{"formula": "amorphous In-Ga-Zn oxide (In:Ga:Zn = 1:4:1)", "case": "Ga atom (neighbours O at 1.79, 1.81 and 1.86 Å; H at 1.71 Å; nearest metal Zn at 3.05 Å; 1.71 Å from the defect) at an O vacancy holding one H (charge +1; as H on metal; the missing O was bonded to 1 In, 1 Ga and 1 Zn; nearest metals Ga at 1.9 Å, In at 2.1 Å, Zn at 2.2 Å, Ga at 3.5 Å and Zn at 3.6 Å)", "xc": "HSE06 on r2SCAN geometries", "remark": "such values missed their lab check; a learned potential made the glass; the sign means little, as η is near 1", "quadrupole coupling C_Q of ⁷¹Ga [MHz]": 28.6, "field-gradient asymmetry η": 0.93}
{"formula": "monoclinic HfO2", "case": "P in an interstitial position, charge state +3, free-carrier scattering neglected, directionally averaged", "xc": "PBEsol (partly with r2SCAN force constants) + T-matrix and Boltzmann transport", "remark": "the same calculation in r2SCAN missed its lab check on dopants that give free carriers; the defect's scattering is probably a little low; the host's anharmonic force constants fit less well than usual", "threshold defect concentration (lowering the lattice thermal conductivity at 300 K by 10%) [cm⁻³]": 2.7e+19, "threshold defect concentration (lowering the lattice thermal conductivity at 300 K by 50%) [cm⁻³]": 4.3e+20}
{"formula": "fluorine-on-oxygen substitutional defect in In2O3 (amorphous)", "case": "at an O position whose bonds to In were 2.12, 2.12, 2.18 and 2.25 Å long before the defect was created", "xc": "HSE06", "remark": "a learned potential made the glass; not checked against measurements; one site in one model", "Fermi level, counted upwards from the conduction band minimum, at which the ion takes two electrons and parts into a neutral O vacancy and a distant ion (charge +1) [eV]": 1.05}
{"formula": "amorphous mixed oxide of indium, gallium and zinc in the atomic proportions 3:2:1", "case": "In atom (bonded to 6 O; to 5 O without the defect; 3.72 Å from the defect) at an O vacancy holding one H (charge -1; as H on metal; the missing O was bonded to 1 In, 2 Ga and 1 Zn; nearest metals Ga at 1.8 Å, In at 1.9 Å, Ga at 2.3 Å, Zn at 2.3 Å and Ga at 3.5 Å)", "xc": "LAK on r2SCAN geometries", "remark": "such values missed their lab check, which had only other elements; a learned potential made the glass; metals trap two of the electrons, and in HSE06 such forms are almost never as stable as charge +1", "quadrupole coupling C_Q of ¹¹⁵In [MHz]": 312}
{"formula": "Si dangling bond with three O back bonds near the interface of SiO2 on 4H-SiC{0001} polar faces", "case": "4.6 Å into the amorphous SiO2 from interface 1, the Si face, (0001), of 4H-SiC against SiO2, total charge +1, reaction: Si-H → bare Si + H on a nearby anion", "xc": "HSE06 + transition-state theory with a kT/h prefactor", "remark": "one path at one site in one model; the products have a lower arrangement; this method missed its lab check", "log10 of the zero-point-corrected reverse rate per second (at 125 °C)": 6.7, "log10 of the zero-point-corrected reverse rate per second (at 400 °C)": 9.5}
{"formula": "monoclinic ZrO2", "case": "substitutional Nb on the Zr site, charge -1, spin 1, about C1 symmetry, nucleus: O with 3 Zr at 2.14 to 2.22 Å and 1 Nb at 2.27 Å, 2.27 Å from the atom with the most spin", "xc": "HSE06", "principal ¹⁷O hyperfine value (smallest in size) [MHz]": 0.22, "principal ¹⁷O hyperfine value (middle in size) [MHz]": 1.12, "principal ¹⁷O hyperfine value (largest in size) [MHz]": 3.73, "core-polarization part of the isotropic ¹⁷O hyperfine coupling [MHz]": 0.54}
{"formula": "the reaction CCHCHCHCHC* → CCHCHCHCC* + H* on Pt(111)", "xc": "optB88-vdW//rev-vdW-DF2", "remark": "the same calculation in rev-vdW-DF2 missed its lab check", "activation barrier from the adsorbed reactant [eV]": 1.36}
{"formula": "4H-SiC", "sg": "P63mc, hexagonal", "case": "substitutional Ir on the Si site, 4H polytype, charge -2, spin 3/2, on the hexagonal site of Si, about C3v symmetry, nucleus: C with 3 Si at 1.82 to 1.83 Å and 1 Ir at 2.06 Å, 2.06 Å from the atom with the most spin, mean of 3 alike", "xc": "r2SCAN on HSE06 geometries", "remark": "in a test radical the isotropic part was over 25% off the all-electron value", "isotropic ¹³C hyperfine coupling a [MHz]": 2.93, "axial ¹³C hyperfine coupling b (A∥ = a + 2b) [MHz]": 3.35}
{"formula": "entrance-channel complex of the gas-phase SnH2(CH3)2 + BH3 → SnH3(CH3) + BH2CH3 exchange reaction", "case": "spin singlet", "xc": "ωB97X-D3(BJ)", "entropy at 298 K and 1 bar relative to the separated reactants [J/(mol K)]": -123.8, "Sn-B distance (additional bond between the two reactants) [Å]": 2.45, "Sn-B Mayer bond order (additional bond between the two reactants)": 0.33, "H-B distance (additional bond between the two reactants) [Å]": 1.23, "H-B Mayer bond order (additional bond between the two reactants)": 0.78, "total Hirshfeld charge on the first reactant's atoms [e]": 0.27}
{"formula": "SiMe3(NMe2) adsorbed on Ge(100)-(2×1), with one SH and one H on each dimer, and every SH on the same side of the row", "case": "molecularly adsorbed at 0.78 per nm²", "xc": "ωB97M-V//r2SCAN+rVV10", "remark": "not checked against measurements; at best metastable, as a reacted form is lower in r2SCAN+rVV10", "adsorption energy (negative if bound) [eV]": -0.46}
{"formula": "aqueous cleavage of the Si-O bond of Si(CH3)2-O in the ring Si(CH3)2O(SiH2O)3 (a cluster model of a low-k organosilicate) by acid hydrolysis with H3O⁺", "case": "3 additional explicit water molecules, 1 M etchant, associative mechanism", "xc": "r2SCAN-D4/SMD//B3LYP-D4", "remark": "this method missed its lab check; probably too high, as the hydronium must stay beside the bond", "Gibbs energy of the reactant complex relative to the separated reactants (25 °C) [kJ/mol]": 33.4, "Gibbs energy of the first transition state relative to the separated reactants (Si-O forms and 2 H transfers, 25 °C) [kJ/mol]": 100.8, "Gibbs energy of the product complex relative to the separated reactants (25 °C) [kJ/mol]": 46.9}
{"formula": "MgO (magnesium oxide)", "case": "substitutional Cu on the Mg site, charge 0, spin 1/2, about D4h symmetry, nucleus: Cu with 6 O at 2.03 to 2.16 Å, part of the defect and with the most spin", "xc": "PBEsol on HSE06 geometries", "net spin on the atom (in its Voronoi cell) [electrons]": 0.605}
{"formula": "clean Mo(110) surface", "case": "band of the C-H stretch of CH bonded to two C and Mo (the lower in wavenumber of 2 such; one mode per cell) at the reacting site after the step aniline → NHPh* + H* (aniline dissociates at a bond to H), 1.1 nm² per periodic cell", "xc": "PBEsol", "remark": "the product may have lower forms", "mean length of the stretching bonds [Å]": 1.109}
{"formula": "CaF2", "sg": "Fm-3m", "case": "La on Ca's site next to interstitial F, charge 0", "xc": "r2SCAN", "Bader charge of F (one atom 1.2 Å from the defect's centre) [e]": -0.82, "Bader charge of F (mean over 4 atoms 2.1 Å from the defect's centre) [e]": -0.82, "Bader charge of Ca (mean over 2 atoms 3.0 Å from the defect's centre) [e]": 1.70, "Bader charge of F (mean over 4 atoms 3.3 Å from the defect's centre) [e]": -0.84, "Bader charge of F (mean over 4 atoms 3.4 Å from the defect's centre) [e]": -0.84}
{"formula": "clean Au(111) surface", "case": "band of the symmetric N-C stretch of CH3 bonded to N (one mode per cell) at the reacting site after the step SiMe3(NMe2) → SiMe3* + NMe2*, 1.2 nm² per periodic cell", "xc": "r2SCAN+rVV10", "remark": "such values missed their lab check in r2SCAN+rVV10; the real surface's full reconstruction is left out; the product may have lower forms", "harmonic wavenumber [cm-1]": 914, "harmonic wavenumber with D in place of H [cm-1]": 803}
{"formula": "rock salt AlN with Li on 2.08% of the cation sites and Si on 4.17% of the cation sites", "case": "stress-free, one quasi-random Al45Si2LiN48 cell", "xc": "r2SCAN+rVV10", "effective coordination number of N": 5.9, "mean bond length of N [Å]": 2.011}